DFT results

At the DFT (r2SCAN) level, Na$_{3}$TaTe$_{4}$ in R3m shows a volume of 32.6 Å^3/atom.